reaction Rh(acac)(cod)* → Rh(cod)* + acac* on Rh(211), acac: acetylacetonate, cod: 1,5-cyclooctadiene
functional: harmonic transition-state theory on optB88-vdW//rev-vdW-DF2
remark: the same calculation in rev-vdW-DF2 missed its lab check on barriers; the barrier may be too low, as DFT didn't follow the whole path
log₁₀ of the forward rate constant k<sub>f</sub> (s⁻¹) at 300 °C: 10.4
log₁₀ of the forward rate constant k<sub>f</sub> (s⁻¹) at 400 °C: 10.7
log10 of the site-normalized backward rate constant in s⁻¹ at unit coverages, 300 °C: 2.5

non-crystalline InGaZnO<sub>4</sub>, 12 non-hydroxyl O atoms (those within 4 Å of the defect) at interstitial H (charge +1; as a hydroxyl; nearest metals Ga at 2.6 Å, In at 2.7 Å, In at 2.7 Å, Ga at 3.0 Å and Zn at 3.4 Å)
functional: r²SCAN
remark: not checked against measurements; a learned potential made the glass; includes a lasting rearrangement of the glass; without the cell's charged background, about 0.2 eV higher per unit of positive charge
average initial-state O 1s core-level binding energy shift relative to the same atoms in the defect-free structure: -0.10 eV

Ni(OH)(hfac)(g) → Ni(OH)(g) + hfac(g), hfac: hexafluoroacetylacetonato
functional: B2GP-PLYP-D3(BJ)//ωB97X-D3(BJ)
remark: not checked against measurements; spin-contaminated; an electronic state is unsure
dissociation energy at 0 K: 4.95 eV

C<sub>6</sub>H<sub>6</sub> on O-precovered Mo(321) (16.2 O/nm²), 1.11 nm² cell
functional: rev-vdW-DF2
C–C bond length in the adsorbate: 1.40 Å

the aqueous equilibrium [Ce(H2O)8]³⁺ + H2PO2⁻ ⇌ [Ce(H2PO2)(H2O)7]²⁺ + H2O, ligand, in any protonation state: hypophosphite
functional: PBE0-D3(BJ)/SMD//B3LYP-D4 with no outer waters
remark: the same calculation in ωB97M-V/SMD missed its lab check; the method's mean absolute error on like measurements is 10.0 log units
binding constant expressed as log10 K at 25 °C: 7.5

monoclinic ZrO<sub>2</sub> in P2<sub>1</sub>/c, monoclinic, pair made of a C substitutional on O and a Ge substitutional on Zr, charge -2, at a 4-fold site of O, C1 symmetry
functional: RPBE at r²SCAN's lattice
bond length r(C–Ge) in the defect centre: 1.897 Å

gaseous GaH2(SiMe3), name: dihydrido(trimethylsilyl)gallium
functional: binary-encounter-Bethe (BEB) theory on G0W0 levels//ωB97X-D3(BJ)
remark: not checked against measurements
total electron-impact ionization cross section Q<sub>ion</sub>(10 eV): 0.192 Å²
total electron-impact ionization cross section Q<sub>ion</sub>(12 eV): 0.988 Å²
total electron-impact ionization cross section Q<sub>ion</sub>(15 eV): 2.93 Å²
total electron-impact ionization cross section Q<sub>ion</sub>(20 eV): 7.27 Å²
total electron-impact ionization cross section Q<sub>ion</sub>(30 eV): 12.9 Å²
total electron-impact ionization cross section Q<sub>ion</sub>(50 eV): 17.0 Å²

thermal Ir ALD (Ir(C<sub>2</sub>H<sub>4</sub>)<sub>2</sub>(acac) + O<sub>3</sub>) on Ir(211), doses: 10 Pa for 2 s then 100 Pa for 10 s, with 5 s purges, acac: acetylacetonate
functional: a mean-field microkinetic model on RPBE//rev-vdW-DF2 (worse than guessing on published processes)
remark: this model missed its lab check; every site acts as a step edge in the model; the model has no sink for the precursor's carbon, so any that stays limits growth; crowding rests on a rough rule; etching; that may be false, as this functional puts deposition too far uphill; etching may be this functional's error
net growth per cycle (GPC) of Ir at 200 °C: -5.8e+06 atoms/nm²
net growth per cycle (GPC) of Ir at 300 °C: -5.3e+06 atoms/nm²
net growth per cycle (GPC) of Ir at 400 °C: -4.9e+06 atoms/nm²

a-In–Ga–Zn–O with cation ratio In:Ga:Zn = 2:3:1, O atom (bonded to 3 In and 1 Ga; 2.94 Å from the defect) at interstitial H (charge +1; as a hydroxyl; nearest metals Ga at 2.5 Å, In at 2.6 Å, In at 2.8 Å, In at 2.8 Å and In at 3.1 Å)
functional: HSE06 on r²SCAN geometries
remark: such values missed their lab check; a learned potential made the glass; the sign means little, as η is near 1
nuclear quadrupole coupling constant C_Q of ¹⁷O: -2.66 MHz

MoCl<sub>5</sub> on amorphous Al<sub>2</sub>O<sub>3</sub> bearing 7.2 nm⁻² F, coverage 0.90 per nm², intact
functional: HSE06-D3//r²SCAN+rVV10
remark: not checked against measurements; one small patch, and a learned potential made the glass; the surface is metastable, as it has a lower form; at best metastable, as a reacted form is lower in r2SCAN+rVV10
adsorption energy (negative if bound): -1.54 eV

4-cation-layer rutile (P42/mnm) GeO<sub>2</sub>(110) slab in vacuum, 2×1 cell, with 2 HF taken up on each face per 36 Å² cell
functional: r²SCAN+rVV10
remark: not checked against measurements; sensitive to the arrangement of H
abs(E<sub>vac</sub>(top face) − E<sub>vac</sub>(bottom face)): 0.00 eV
ionization potential change ΔI compared with the bare slab (bulk valence band top to vacuum level, both faces averaged): -0.39 eV

bare bixbyite Y2O3(111), recoil ejection of O from the surface, kick along the outward normal to the O atom, which has 4 O-Y bonds to the surface and lies 1.36 Å below the highest atom, 1.94 nm² cell at 0 K
functional: r²SCAN molecular dynamics
remark: not checked against measurements
estimated outward kinetic energy of the ejected O atom after a recoil of 11.09 eV: 0.48 eV
estimated outward kinetic energy of the ejected O atom after a recoil of 13.62 eV: 3.23 eV

amorphous In-Ga-Zn oxide (In:Ga:Zn = 1:2:1), O atom (bonded to 2 In and 1 Ga; 2.10 Å from the defect) at interstitial H (charge -1; as a hydroxyl; nearest metals Ga at 2.5 Å, Ga at 2.5 Å, Ga at 2.8 Å, In at 2.8 Å and In at 3.0 Å)
functional: HSE06 on r²SCAN geometries
remark: such values missed their lab check; a learned potential made the glass; it may ionize in a larger cell; metals trap two of the electrons, and in HSE06 such forms are almost never as stable as charge +1; includes a lasting rearrangement of the glass; the sign means little, as η is near 1
nuclear quadrupole coupling constant C_Q of ¹⁷O: 5.20 MHz

GaAs, pair made of an As-on-Ga antisite defect and a Si substitutional on Ga, charge +1, Cs symmetry
functional: RPBE at r²SCAN's lattice
remark: the cell may be too small
average Si–As bond length (4 bonds of the defect Si, 64-site supercell, single k-point): 2.369 Å

AlN, pair made of a Mg substitutional on Al and an Al vacancy, net spin 3 μB at charge -1 and 2 μB at charge -2
functional: DD-r²SCAN
remark: the spin is unsure; the pair isn't bound at some charges
double acceptor level (2-/1-) above E<sub>v</sub>: 2.82 eV
double acceptor level (2-/1-) below E<sub>c</sub>: 3.83 eV

reaction ScCp2Cl* → ScCpCl* + (Cp)* on Al/Sc-terminated Al3Sc(111) precovered with 3.4 CH3CH(CH2)CH3 per nm², 2.03 nm² cell
functional: harmonic transition-state theory on RPBE//rev-vdW-DF2
remark: DFT didn't follow the whole path; may be too fast, as any rise to the separated fragments isn't counted
log10 of the reactive sticking coefficient at 300 °C, neglecting site blocking by the layer: -57.8

GaAs (F-43m) with Ca on 1.56% of the Ga sites (3.4×10²⁰ cm⁻³), periodic array of neutral dopants, at the undoped r2SCAN lattice, no spin-orbit coupling
functional: LAK on r²SCAN geometries
remark: the same calculation in HSE06 missed its lab check; the mass is rough, as the band is strongly mixed
optical (conductivity) effective mass of holes: 0.577 m0
unscreened Drude plasma energy: 0.906 eV

TiAl3 in I4/mmm, He migration by the interstitial mechanism
functional: RPBE on rescaled r²SCAN geometries
remark: not checked against measurements
activation barrier for 3D migration neglecting zero-point vibrational energy: 0.88 eV
3D diffusion barrier with r2SCAN zero-point correction: 0.85 eV

HCHO* → CH<sub>2</sub>* + O* step on the (101) face of Al/Cu-terminated θ-CuAl<sub>2</sub>
functional: optB88-vdW//rev-vdW-DF2
remark: the same calculation in rev-vdW-DF2 missed its lab check
activation energy from the adsorbed reactant: 0.53 eV
transition-state energy relative to the gas-phase reactant: -1.16 eV

the reaction NiCp(NO)* → Ni(NO)* + (Cp)* on Ni-terminated δ-Ni2Si(100) (axes b < a < c) precovered with 5.7 CH3 per nm², 1.05 nm² cell
functional: RPBE//rev-vdW-DF2
remark: the layer rearranges into a higher form than its reference, and a lower one may exist; the reactant is unbound in this method, so this means little
activation energy from the adsorbed reactant: 1.50 eV

alpha-quartz SiO<sub>2</sub>, pair made of a Ge substitutional on Si and Cu at an interstitial site, charge +2, spin 1/2, about C1 symmetry, nucleus: Cu with 4 O at 1.88 to 2.24 Å, part of the defect and with the most spin
functional: PBEsol on HSE06 geometries
site spin magnetisation (Voronoi-cell integration): 0.604 electrons

elementary step O<sub>3</sub>* ⟶ O<sub>2</sub>* + O* on a Ru(10-15) surface precovered with trimethylenemethane, C(CH2)3, at 2.2 nm⁻², 1.35 nm² cell, tmm: trimethylenemethane
functional: harmonic transition-state theory on RPBE//rev-vdW-DF2
remark: the layer has a lower arrangement that the search missed; the layer rearranges into a higher form than its reference, and a lower one may exist; the search may have missed a lower arrangement of the layer; the barrier may be far too high, as the top wasn't joined to the reactant; any barrier to entering the layer is left out; no saddle, as the path falls straight to the products; further bonds break past the saddle
log10 of the reactive sticking coefficient at 300 °C, neglecting site blocking by the layer: 0.0

gas-phase dissociative ionization e⁻ + ScCp2H → ScCp2 + H⁺ + 2 e⁻
functional: ωB97M-V//ωB97X-D3(BJ)
remark: not checked against measurements
0 K thermochemical threshold energy: 16.31 eV

the aqueous cleavage of the Si-Si bond of Si(SiH3)F2-SiH3 (a cluster model of silicon) by HF2⁻, 4 further explicit waters, etchant at 1 mol/L, associative path
functional: LC-ωPBE-D3(BJ)/SMD//B3LYP-D4
remark: this method missed its lab check; in ωB97M-V/SMD it lies below a neighboring minimum, so is no barrier from that side
Gibbs free energy of the fourth transition state (2 H transfers) relative to the separated reactants at 25 °C: 42.5 kJ mol⁻¹

In-Ga-O in the amorphous phase (In:Ga at. ratio 1:2), O atom (neighbours Ga at 1.79 Å (which has 4 O), Ga at 1.83 Å (4 O), In at 2.08 Å (5 O)), defect-free, quenched sample 7
functional: r²SCAN ΔSCF
remark: not checked against measurements; a learned potential made the glass
O 1s chemical shift in binding energy, referenced to the average of all O sites in the defect-free film: 0.67 eV

ordered GeSe<sub>0.25</sub>S<sub>0.75</sub> in P-1, triclinic, F substitutional on S, an ordered alloy, on the 2i site with 3 Ge neighbours at a mean 2.44 Å
functional: HSE
shortest F–Ge bond length, q = +1: 2.03 Å
displacement of F from the lattice site in charge state +1: 0.58 Å
shortest F–Ge bond length, q = -1: 1.84 Å
displacement of F from the lattice site in charge state -1: 1.04 Å

GaN:Cl (P6_3mc, N_Cl = 6.1×10²⁰ cm⁻³, substitutional on 1.39% of the N sublattice), periodic array of neutral dopants, at the undoped r2SCAN lattice, no spin-orbit coupling
functional: LAK on r²SCAN geometries
remark: not checked against measurements
band velocity at the Fermi surface normalized to the undoped band's (corrected for the dopant array's band folding): 0.99
spectral weight of the unfolded band at the Fermi surface: 93 %
fraction of the band's weight on chlorine at the Fermi surface: 0.4 %
contribution of the replaced host atom to the band at the Fermi surface before doping: 0.9 %

the reaction Si3H8* → SiH3SiH2* + SiH3* on Si-terminated PtSi(011) (axes b < a < c) precovered with 6.3 Cl per nm², 1.58 nm² cell
functional: rev-vdW-DF2
stretched Si–Si distance of the dissociating bond in the transition state: 2.67 Å
imaginary frequency of the transition state (magnitude, rigid slab): 151 cm⁻¹
Q<sub>ads</sub>^TS (Bader, net): 0.46 e
zero-point energy correction to the forward activation energy: -0.01 eV

additional H atom in a-Ru<sub>80</sub>P<sub>20</sub>, in one cell, at the most stable site, with nearby atoms Ru 1.74, Ru 1.83, Ru 2.11 Å away
functional: r²SCAN
remark: a learned potential made the glass
net Bader charge of the hydrogen atom: -0.15 e
estimated partial volume per H atom: 1.7 Å^3
maximum host-atom displacement d<sub>max</sub> (found for phosphorus): 0.16 Å

the gas-phase dissociative electron attachment e⁻ + Ti(GeH3)(NMe2)3 → Ti(NMe2)3⁻ + GeH3
functional: ωB97M-V//ωB97X-D3(BJ)
remark: not checked against measurements; a ground state's spin is unsure
0 K thermochemical threshold energy: 2.33 eV

monoclinic HfO<sub>2</sub>, pair made of a Ba substitutional on Hf and an O vacancy, charge -1, spin 1/2, on the O site with 3 Hf at a mean 2.08 Å, about C1 symmetry, nucleus: Hf with 7 O at 2.03 to 2.26 Å, 3.5 Å from the atom with the most spin
functional: r²SCAN on HSE06 geometries
remark: hardly checked against measurements for such a metal; the orbital term is left out, and may be large; the isotropic part lacks core polarization
isotropic hyperfine coupling constant of ¹⁷⁷Hf: 17.8 MHz
dipolar ¹⁷⁷Hf hyperfine coupling constant T (A∥ = a<sub>iso</sub> + 2T): 0.74 MHz

H-terminated Si(100)-(2×1) with one H per dimer atom, reaction Si-H* + CoCp2 → Si-C5H5* + CoH(C5H5) (ligand's swap with surface hydrogen), 1.18 nm² cell
functional: HSE06-D3(BJ)//r²SCAN+rVV10
remark: not checked against measurements
energy of adsorption before reaction, with negative values for bound states: -0.60 eV
overall reaction energy, from separated reactants to separated products: 1.20 eV
reaction energy from separated reactants to separated products, best site found: 1.11 eV
ΔE<sub>rxn</sub> from the separated reactants to the adsorbed products, prior to desorption: 0.50 eV
product desorption energy: 0.70 eV